Formula	Space group	Method	Remark	NaGaTe₂–KGaTe₂ mixing energy (R-3m endmembers as reference) [meV/atom]
KNa₂Ga₃Te₆	C2/m, No. 12	DFT-PBEsol	doubtful: the cell and its end members may not have kept one structure	6.118